Simulation summary

1. NaPO3 in P-1, Cl incorporated on the O sublattice (Cl_O), site 2i at 0.13 0.73 0.51: r²SCAN with HSE06 band edges ZPL position for hole capture by a center of charge -1 4.28 eV, relaxation energy E_rel (hole capture, initial charge -1) 1.83 eV, average phonon energy for hole capture in charge state -1 65 meV, lower limit on the Huang–Rhys factor for hole capture by a center of charge -1 28.1, classical hole capture barrier from the configuration coordinate diagram (initial charge -1) 0.82 eV, emission peak energy for radiative hole capture in charge state -1 2.45 eV
2. Sm-Ru compound SmRu2 in P63/mmc, (10-11) facet, terminated by a half-occupied layer of Ru over SmRu: r2SCAN workfunction 3.1 eV
3. copper zinc tin sulfide (Cu2ZnSnS4) in I-42m, (101) facet, terminated by a half-occupied layer of Zn over S, from the bulk band edges: HSE06 electron affinity (EA) 4.5 eV
4. yttrium zinc sulfide (Y2ZnS4) in Pnma, (121) facet, terminated by a half-occupied layer of S over S, a half-occupied layer of S and S: r2SCAN calculated energy gap at the surface 2.22 eV